Simulation summary

Within DD-r2SCAN, substitutional sulfur on the nitrogen site neighboring substitutional magnesium on the aluminum site in AlN (aluminium nitride) (lowest formation energy configuration for each q) (remark: not checked against measurements) is found to have a minimum principal component of the elastic dipole tensor for q = 0 (positive = expansive) of 18.4 eV, an intermediate principal elastic dipole component, charge 0 (sign convention: positive = expansive) of 24.1 eV and a largest principal value of the elastic dipole tensor in charge state 0 (positive for lattice expansion) of 24.1 eV. Within rev-vdW-DF2, NH2 adsorbed on the Mo(321) surface precovered with 7.2 × 10^14 Cl atoms/cm² (cell cross-section 1.11 nm^2) (remark: this method missed its lab check on clean surfaces) is found to have a formation energy with NH3(g) and H2(g) as reference states of -1.28 eV and an E_ads − E_ads(clean surface), positive if weaker of 0.44 eV. Fluorine in an interstitial position neighboring substitutional zirconium on the silicon site in alpha-quartz silicon(IV) oxide (charge 0, spin 1/2, about C1 symmetry, nucleus: Si with 4 O at 1.61 Å, 3.32 Å from the atom with the most spin) was studied in HSE06 hybrid DFT (remark: the isotropic part lacks core polarization), where its ²⁹Si HFC A_xx (principal value of smallest magnitude) equals 1.39 MHz, its median-magnitude eigenvalue of A(²⁹Si) equals 2.37 MHz and its largest-magnitude principal component of A(²⁹Si) equals 2.48 MHz. Within DD-r2SCAN, substitutional scandium on the gallium site neighboring substitutional fluorine on the nitrogen site in GaN (gallium mononitride) (lowest formation energy configuration for each q) (remark: not checked against measurements) is found to have a (2+/0) level relative to the valence band maximum of 2.81 eV, a dε(+2/0)/dP, referenced to the VBM of -4 meV/GPa and a rate of change with pressure of E_C − E_T for the (+2/0) level of 41 meV/GPa. ZrN (zirconium(III) nitride) (Fm-3m, no. 225) ((100) equi-biaxial tensile straining with free Poisson relaxation perpendicular to the plane) was studied in r2SCAN meta-GGA (remark: past the first instability in r2SCAN), where its stored elastic energy when biaxially strained by 10% equals 319.0 meV per atom, its stored elastic energy when biaxially strained by 12% equals 427.9 meV per atom, its stored elastic energy when biaxially strained by 14% equals 541.5 meV per atom, its stored elastic energy when biaxially strained by 16% equals 656.5 meV per atom, its stored elastic energy when biaxially strained by 18% equals 771.9 meV per atom and its stored elastic energy when biaxially strained by 20% equals 885.9 meV per atom. Within PBEsol (partly with r2SCAN force constants) + T-matrix and Boltzmann transport, substitutional vanadium on the magnesium site in MgO (magnesium monoxide) (q = +1, S = 2/2, without phonon–carrier scattering, n_def = 1×10²⁰ cm⁻³) (remark: the same calculation in r2SCAN missed its lab check on dopants that give free carriers; the defect's scattering is probably a little low; leaves out scattering by the defect's spin or reorientation; sensitive to a small gap between the defect's levels) is found to have a κ_lat(200 K) of 72.7 W/mK, a κ_lat(400 K) of 35.2 W/mK and a κ_lat(600 K) of 22.5 W/mK. the aqueous oxidation of the Si-P bond of Si(OH)3-PH2 (a cluster model of phosphorus-doped silicon) by peracetic acid (stepwise oxidative pathway, 1 M etchant, 3 added explicit waters) was studied in ωB97M-V/SMD//B3LYP-D4 (remark: this method missed its lab check), where its ΔE_elec of the reactant complex vs. separated reactants equals -42.1 kJ/mol, its electronic energy of the first transition state relative to the separated reactants (P-O forms, O-O breaks and H transfer) equals 32.0 kJ/mol, its electronic energy of the first intermediate relative to the separated reactants (with the bond whole after the oxidant has split) equals -372.6 kJ/mol, its second-transition-state electronic energy ΔE measured from the isolated reactants (Si–O bond making) equals -356.9 kJ/mol, its electronic energy of the second intermediate relative to the separated reactants (adduct after the oxidant has split) equals -369.7 kJ/mol and its ΔE(TS3) from separated reactants, Si–P cleaving with 4 H transfers equals -358.4 kJ/mol. Substitutional scandium on the hafnium site in HfZrO4 (hafnium zirconate) (Pc, no. 7) (spin magnetic moments of 2 and 1 μB in charge states +1 and 0, respectively) was studied in DD-r2SCAN (remark: the same atoms are lower as another defect; such values missed their lab check), where its vertical optical emission energy, conduction band to defect, charge +1 before capture equals 4.09 eV. Within r2SCAN meta-GGA, an O atom (bonded to 4 Ga at 1.85 to 2.13 Å) (the lower in coupling of 2 such) in amorphous Ga-Zn-O with Ga:Zn = 5:1 (quenched, defect-free, sample ID 8) (remark: such values missed their lab check; a learned potential made the glass) is found to have a ¹⁷O C_Q of -2.96 MHz and an asymmetry η_Q of the quadrupole coupling tensor of 0.45. Within HSE06 on r2SCAN geometries, an O atom (bonded to 3 Ga at 1.85 to 1.94 Å) in amorphous In-Ga-Zn-O (In:Ga:Zn = 2:3:1) (quenched, defect-free, sample ID 8) (remark: such values missed their lab check; a learned potential made the glass) is found to have a ¹⁷O C_Q of 4.24 MHz. Within harmonic transition-state theory on RPBE//rev-vdW-DF2, cyclo[CH(O)CHCHCHCHCH]_ad + O_ad → cyclo[CCHCHCH(O)CHCH]_ad + OH_ad on the (100) surface of Ir (remark: the barrier may be too low, as DFT didn't follow the whole path; a lower minimum lies just before the saddle) is found to have a log10 of the site-normalized forward rate constant in s⁻¹ at unit coverages, 200 °C of 0.1, a log10 of the site-normalized forward rate constant in s⁻¹ at unit coverages, 300 °C of 2.3 and a log10 of the site-normalized forward rate constant in s⁻¹ at unit coverages, 400 °C of 3.9. the gas-phase formation of Ti(OH)4 and HI from Ti(OH)3I and H2O by protonolysis was studied in transition-state theory with Eckart tunneling on ωB97M-V//ωB97X-D3(BJ) (remark: this method missed its lab check on rates), where its log10 P_rxn (per collision, T = 100 °C, high-pressure limit) equals -6.5, its log10 P_rxn (per collision, T = 200 °C, high-pressure limit) equals -6.1, its log10 P_rxn (per collision, T = 300 °C, high-pressure limit) equals -5.9 and its log10 P_rxn (per collision, T = 400 °C, high-pressure limit) equals -5.7. Within r2SCAN-D4/SMD//B3LYP-D4, the aqueous Si-O bond scission in Si(NH2)(OH)2-OSiH3, a silicon oxynitride cluster, by 2 HF (3 additional explicit water molecules, 1 M preassociated etchant, alternative associative pathway, not the lowest path found) (remark: this method missed its lab check) is found to have a Gibbs free energy barrier at 25 °C (largest rise from the reactants or any preceding minimum) of 40.8 kJ/mol. the polar Pca2₁ phase of HfO2 with 6.25 cat.% La and compensating vacancies on 1.56% of O sites (on a (001) polar-phase template at -1% epitaxial strain, in its own energetically favored orientation, one Hf30La2O63 quasirandom configuration) was studied in r2SCAN+rVV10 (remark: not checked against measurements), where its shortest cell edge in the pseudocubic setting equals 4.993 Å, its b_pc (a_pc ≤ b_pc ≤ c_pc) equals 5.124 Å and its longest pseudocubic axis equals 5.211 Å. Within HISS, N_O point defect close to the interface of amorphous HfO2 on amorphous InGa3Zn2O8 (site with 1 Ga, 1 Hf and 1 Zn neighbors in amorphous InGa3Zn2O8, 0.6 Å away from interface 1) (remark: one site in one model; includes a wider rearrangement of the stack; not converged with the cell's size; an unsure charge correction; the same calculation in HSE06 missed its lab check) is found to have a defect effective U parameter centered on charge state +4 of -0.55 eV. Within ωB97M-V/SMD//B3LYP-D4 with 12 explicit outer waters and a learned potential's vibrations, the aqueous conversion of [Pb(C3H2O4)(OH)(H2O)4]⁻ (pentagonal pyramidal, singlet, ligand bound by 1 carboxyl O) to [Pb(C3H2O4)(OH)(H2O)]⁻ (seesaw, singlet, ligand bound by 2 carboxyl O) (balanced by liquid water; ligand, in any protonation state: malonate) (remark: not checked against measurements; unsure by about 10 kJ/mol) is found to have a Gibbs energy change under standard-state conditions at 25 °C of 2.0 kJ/mol. Substitutional phosphorus on the silicon site neighboring substitutional fluorine on the oxygen site in ZrSiO4 (zirconium(IV) silicate) (I41/amd, no. 141) (charge +1, spin 1/2, about Cs symmetry, nucleus: F with 2 Zr at 2.09 to 2.23 Å and 1 O at 2.40 Å, part of the defect, 2.65 Å from the atom with the most spin) was studied in r2SCAN on HSE06 geometries (remark: this charge is never the stable one), where its site spin magnetisation (Voronoi-cell integration) equals 0.001 electrons. the aqueous cleavage of the Si-H bond of SiH2(OH)-H by F⁻ (3 further explicit waters, etchant at 1 mol/L, associative path) was studied in r2SCAN-D4/SMD//B3LYP-D4 (remark: this method missed its lab check; the change with temperature is unreliable), where its decadic logarithm of the Eyring–Polanyi rate per bond in s⁻¹ at 80 °C with etchant at 1 mol dm⁻³ equals 0.3. Within LAK on r2SCAN geometries, an O atom (bonded to 2 Ga and 1 Zn; 2.88 Å from the defect) at interstitial H (charge -1; as a hydroxyl; nearest metals Ga at 2.5 Å, Ga at 2.7 Å, Ga at 3.1 Å, Ga at 3.3 Å and Ga at 3.3 Å) in amorphous Ga-Zn oxide (Ga:Zn = 2:1) (remark: such values missed their lab check; a learned potential made the glass; metals trap two of the electrons; includes a lasting rearrangement of the glass) is found to have a ¹⁷O C_Q of 4.47 MHz. Within RPBE//rev-vdW-DF2, atomic H adsorbed on Si-terminated TaSi2(10-12) precovered with 7.9 Br per nm² (1.53 nm² cell) (remark: the same calculation in rev-vdW-DF2 missed its lab check on clean surfaces; the surface itself rearranges; the layer has a lower arrangement that the search missed; may include a further rebuilding of the surface) is found to have an E_f [reference species: H2(g)] of -0.08 eV and an E_ads − E_ads(clean surface), positive if weaker of 0.14 eV. Within HSE06 on r2SCAN geometries, an O atom (bonded to 1 In and 2 Ga; 2.61 Å from the defect) at an O vacancy holding two H (charge +2; as one H on metal and a hydroxyl; the missing O was bonded to 2 Ga and 1 Zn; nearest metals Ga at 1.9 Å, Ga at 2.2 Å, Zn at 2.6 Å, Ga at 3.0 Å and Ga at 3.6 Å) in amorphous In-Ga-Zn-O (In:Ga:Zn = 1:4:1) (remark: such values missed their lab check; a learned potential made the glass) is found to have a ¹⁷O C_Q of 5.35 MHz. Within r2SCAN+rVV10 with HSE06 band edges, substitutional lead on the zinc site in ZnTe (zinc telluride) (remark: such peaks were too low in GaN) is found to have an emission peak energy for radiative electron capture in charge state +1 of 1.44 eV. Within HSE06 on r2SCAN geometries, an H atom (neighbours In at 1.98 Å (which has 5 O), In at 2.08 Å (4 O); nearest O at 2.63 and 2.67 Å) at an O vacancy holding two H (charge +2; as one H on metal and a hydroxyl; the missing O was bonded to 3 In and 1 Zn; nearest metals In at 2.1 Å, In at 2.1 Å, In at 2.6 Å, Zn at 2.9 Å and In at 3.2 Å) in amorphous In-Zn oxide (In:Zn = 2:1) (remark: such values missed their lab check, which had only other elements; a learned potential made the glass) is found to have a ²H quadrupolar coupling constant (C_Q) of 0.030 MHz and an asymmetry η_Q of the quadrupole coupling tensor of 0.58. Within r2SCAN+rVV10, an O atom (bonded to C and Al, and to Hf of the surface) of intact adsorbed AlMe2(OiPr) on clean monoclinic HfO2(-111) surface (areal coverage of 0.76 per square nanometer) is found to have a bond distance R(O–C) of 1.45 Å, a bond distance R(O–Al) of 1.85 Å, a r(O_ads–Hf_surf) of 2.18 Å and a vertical distance above the highest heavy atom of the adsorbate-free surface of 0.8 Å. Within binary-encounter-Bethe (BEB) theory on G0W0 levels//ωB97X-D3(BJ), gaseous PH2(NiPr2) (name: (diisopropylamino)phosphine) (remark: not checked against measurements) is found to have a Maxwellian EII rate coefficient at kT_e = 2 eV of 7e-16 m³/s, a Maxwellian EII rate coefficient at kT_e = 3 eV of 5.3e-15 m³/s, a Maxwellian EII rate coefficient at kT_e = 5 eV of 3.4e-14 m³/s and a Maxwellian EII rate coefficient at kT_e = 10 eV of 1.7e-13 m³/s. Within r2SCAN meta-GGA, interstitial N in α-Al2O3 (R-3c) (net spin 2 μB at charge +1 and 1 μB at charge 0) (remark: the same atoms are lower as another defect) is found to have a total mass-weighted distortion ΔQ (+1/0) of 2.99 amu^½ Å and a maximum ionic displacement between the +1 and 0 charge states of 0.46 Å. Within r2SCAN on r2SCAN+rVV10 geometries, an N atom (in C6H18N3Ti; bonded to 2 C and Ti) of the adsorbed product of the step O-H* + Ti(NMe2)4 → O-Ti(NMe2)3* + HNMe2 on hydroxylated bixbyite In2O3(111) substrate with 3.4 × 10¹⁴ bridging OH groups/cm² (areal coverage of 0.56 per square nanometer) (remark: the product may have lower forms) is found to have a Bader atomic charge q(N) in the electronic ground state of -1.24 e, a net Bader charge of the core-ionized nitrogen atom, core-hole charge included of -1.19 e and an adsorbate's uptake of Bader electrons in response to core ionisation (overstates the charge transfer) of 0.23. The etch reaction SnF4(s) + H2O(g) → SnF3(OH)(g) + HF(g) of bulk solid phase of SnF4 (I4/mmm) was studied in HSE06-D3(BJ)//r2SCAN+rVV10 (remark: only r2SCAN+rVV10 has a lab check's verdict), where its ΔE_rxn per atom removed (overall reaction) equals 1.92 eV. the gas-phase formation of TiCl2I2 and HI from TiClI3 and HCl by protonolysis was studied in CCSD(T)//ωB97X-D3(BJ) (remark: the same calculation in ωB97M-V missed its lab check on activation energies; its basis overbinds saddles with such heavy atoms, so the barrier is probably too low), where its enthalpy barrier at 298 K with respect to the free reactants on the singlet potential energy surface equals 59.7 kJ/mol. Hf on In's site in zinc-blende InP (F-43m) (charge +1, atom: P with 1 Hf at 2.50 Å and 3 In at 2.60 to 2.61 Å, 2.5 Å from the defect) was studied in r2SCAN ΔSCF (remark: such values missed their lab check, which had only other elements; one k-point can split like atoms by about 0.3 eV), where its P 2p core-electron binding energy shift (ΔCEBE) relative to the pristine lattice equals 0.23 eV, its initial-state term of ΔE_B(P 2p) (defective minus perfect crystal) equals 0.12 eV and its ΔE_B(P 2p) due to final-state effects (vs. the pristine host) equals 0.11 eV. a single Na adatom on 4H-SiC(0001), with one H on each top Si atom was studied in HSE06+D3(BJ)//r2SCAN+rVV10 (remark: the same calculation in r2SCAN+rVV10 missed its lab check on metal adatoms; the program warned about an electronic state; may depend on the cell and k-mesh), where its adsorption energy referenced to the isolated gas-phase atom (negative if bound) equals -0.294 eV. Substitutional copper on the tin site in rutile tin(IV) oxide (spin magnetic moments of 2 and 1 μB in charge states -1 and -2, respectively) was studied in HISS + one-dimensional multiphonon theory with HSE06 coupling (remark: depends on where the coupling is taken; such values missed their lab check badly, and real capture can be far faster), where its electron-capture cross section of the -1 charge state at 300 K, direct multiphonon process equals 7.2e-21 cm².